Simulation summary

Compound  Space group  Case  Functional  Remark  Result
NbTiAlC  P3m1  -  DFT (LDA)  -  density of states within about 0.4 eV of the Fermi level 0.365 states/eV per atom
YAl₃O₆  R3  -3.6% uniaxial strain along [0001]  DFT (LDA)  without LO-TO splitting  highest zone-center phonon 782 cm⁻¹
MoSeTe  -  two-dimensional structure  HSEsol  doubtful  electron affinity 3.29 eV
TiPtSSe₃  P3m1  -  DFT (LDA)  doubtful: it includes the strain energy of another functional's geometry  formation energy -0.81 eV per atom
TiPt₂S₂Se₄  -  two-dimensional structure  DFT-PBE  doubtful  electron affinity 4.90 eV
VIrSi₂  Pmc2₁  -3% biaxial strain in the (001) plane  PET-MAD-S 1.6 (machine-learned potential)  -  energy relative to the unstrained cell 12.62 meV/atom; mean in-plane stress, positive in tension -5.103 GPa
LiTiWO₅  Amm2  +0.75% uniaxial strain along [001]  DFT-PBEsol  -  longest distance from O to its first shell of neighbours 2.124 Å; mean transverse strain -0.198 %
tantalum(IV) selenide  -  two-dimensional structure  DFT-PBE  -  work function 5.39 eV